Crystal  Symmetry  Case  Theory  Remark  Result
K3B6O10Br  R3m  Si_{B} defect, 9b site (0.25, 0.75, 0.34), under growth conditions most favorable to the defect  r²SCAN with HSE06 band edges  -  defect formation energy at mid-gap 0.99 eV
4H-silicon carbide  -  (F_{i} + Ga_{Si}) complex  hybrid DFT (HSE06)  -  metastable charge-state transition level (0/-) referenced to the VBM 1.90 eV; metastable charge-state transition level (0/-) under the CBM 1.24 eV; metastable charge-state transition level (-/2-) referenced to the VBM 0.84 eV; metastable charge-state transition level (-/2-) under the CBM 2.30 eV
ordered Cu2Cd0.5Zn0.5SnS4  P-42m  Mg_{Cu} defect, at the allowed chemical potentials that minimize its formation energy  r²SCAN with HSE06 band edges  -  defect formation energy ΔH_D,q (q = +1, E_F = E_V) -0.15 eV; defect formation energy ΔH_D,q (q = 0, E_F = E_V) 0.97 eV; defect formation energy ΔH_D,q (q = -1, E_F = E_V) 2.67 eV
half-Heusler TiPtSn(100) surface  F-43m  Pt termination above TiSn, from the bulk band edges  DFT (r2SCAN)  -  E_vac − E_CBM 3.97 eV
TaI2Cl2  Immm  H_{i} defect  hybrid DFT (HSE06)  -  charge-state transition level (+/0) referenced to the VBM 1.16 eV; charge-state transition level (+/0) under the CBM 0.84 eV
MoNiP8(10-11) surface  P-31c  half a plane of P termination above P  DFT (r2SCAN)  -  work function 4.75 eV
Mg2TeSe  P3m1  Te vacancy  r²SCAN+rVV10 with HSE06 band edges  further charges may be stable  charge-state transition level (2+/+) referenced to the VBM 1.22 eV; charge-state transition level (2+/+) under the CBM 1.45 eV; charge-state transition level (+/0) referenced to the VBM 1.29 eV; charge-state transition level (+/0) under the CBM 1.38 eV
HfRuSb  F-43m  (100) surface, ending in half a plane of Ru over HfSb  DFT (r2SCAN)  -  outward displacement of the outermost Ru atoms relative to the slab centre -0.23 angstrom
tetragonal perovskite SRO  I4/mcm  vacancy-mediated O self-diffusion, path: the easiest  r²SCAN on a learned potential's paths  -  activation barrier for hopping 1.78 eV
chalcopyrite CdSiAs2  I-42d  interstitial As  r²SCAN with HSE06 band edges  -  charge-state transition level (+/0) referenced to the VBM 0.83 eV; charge-state transition level (+/0) under the CBM 0.60 eV; charge-state transition level (0/-) referenced to the VBM 1.04 eV; charge-state transition level (0/-) under the CBM 0.39 eV
C8H6Br2Cl2CuN4  P21/c  (011) surface, ending in Cl over N, half a plane of C2H2, C, Cl and C, from the bulk band edges  r²SCAN+rVV10  -  VBM depth below vacuum 6.04 eV
β-gallium(III) oxide  C2/m  (Hf_{Ga} + Fe_{Ga}) complex  DFT (r2SCAN)  -  binding energy (Fe_{Ga}[0] + Hf_{Ga}[+] → (Fe_{Ga}-Hf_{Ga})[+], positive = bound) 0.06 eV; binding energy (Fe_{Ga}[-] + Hf_{Ga}[+] → (Fe_{Ga}-Hf_{Ga})[0], positive = bound) 0.63 eV